First-principles data

## Ru3Hf3GeSi2 in P-62m
SevenNet-0 (machine-learned potential) results
volume: 16.1 Å³ per atom

## Ta5Cr4 in I4/mmm
SevenNet-l3i5 (machine-learned potential) results
volume: 15.4 Å³ per atom